Computed values

thermal ALD of Mo5Si3 on Si-terminated Mo5Si3(110) from Mo(C6H6)2, then Si3H8, doses: 10 Pa for 2 s then 100 Pa for 10 s, with 5 s purges | a mean-field microkinetic model on optB88-vdW//rev-vdW-DF2 (worse than guessing on published processes) (remark: this model missed its lab check; the model has no sink for the precursor's carbon, so any that stays limits growth; no growth of Mo5Si3, with solid SiC favoured; that may be false, as this functional puts deposition too far uphill) | net Mo atom uptake per ALD cycle at 300 °C: 0.00 atoms/nm² | net Si atom uptake per ALD cycle at 300 °C: 0.00 atoms/nm² | net Mo atom uptake per ALD cycle at 400 °C: 0.00 atoms/nm² | net Si atom uptake per ALD cycle at 400 °C: 0.00 atoms/nm²
thermal ALD of Mo2N on Mo/N-terminated β-Mo2N(001) from MoH2Cp2, then H2, then NH3, doses: 10 Pa for 2 s then 100 Pa for 10 s then 100 Pa for 10 s, with 5 s purges | a mean-field microkinetic model on r²SCAN+rVV10//rev-vdW-DF2 (worse than guessing on published processes) (remark: this model missed its lab check; the model lacks some of a nitride's states, so a lack of growth may be false; the precursor already loosens a ligand as it lands; the model has no sink for the precursor's carbon, so any that stays limits growth; saturation is unsure, as dense layers rebuild the surface; no growth of Mo2N, with solid C favoured; that may be false, as this functional puts deposition too far uphill) | net Mo atom uptake per ALD cycle at 200 °C: 0.00 atoms/nm² | net N atom uptake per ALD cycle at 200 °C: 0.00 atoms/nm²
Mo deposition on an Mo(111) substrate by thermal ALD with sequential exposures to MoO$_{2}$Br$_{2}$ and then O$_{2}$, doses: 10 Pa for 2 s then 100 Pa for 10 s, with 5 s purges | a mean-field microkinetic model on optB88-vdW//rev-vdW-DF2 (worse than guessing on published processes) (remark: this model missed its lab check; a real surface may go on oxidising; saturation is unsure, as dense layers rebuild the surface; no growth of Mo, with solid MoO2 favoured; that may be false, as this functional puts deposition too far uphill) | net Mo atom uptake per ALD cycle at 100 °C: 0.00 atoms/nm² | net Mo atom uptake per ALD cycle at 200 °C: 0.00 atoms/nm² | net Mo atom uptake per ALD cycle at 300 °C: 0.00 atoms/nm² | net Mo atom uptake per ALD cycle at 400 °C: 0.00 atoms/nm²
thermal ALD of MoSi2 on Mo/Si-terminated tetragonal MoSi2(110) from MoH2Cp2, then SiH3N(CH3)2, doses: 10 Pa for 2 s then 100 Pa for 10 s, with 5 s purges | a mean-field microkinetic model on rev-vdW-DF2 (worse than guessing on published processes) (remark: this model missed its lab check; the precursor already loosens a ligand as it lands; the model has no sink for the precursor's carbon, so any that stays limits growth; no growth of MoSi2, with solid C favoured; that may be false, as this functional puts deposition too far uphill) | net Mo atom uptake per ALD cycle at 200 °C: 0.00 atoms/nm² | net Si atom uptake per ALD cycle at 200 °C: 0.00 atoms/nm² | net Mo atom uptake per ALD cycle at 300 °C: 0.00 atoms/nm² | net Si atom uptake per ALD cycle at 300 °C: 0.00 atoms/nm² | net Mo atom uptake per ALD cycle at 400 °C: 0.00 atoms/nm² | net Si atom uptake per ALD cycle at 400 °C: 0.00 atoms/nm²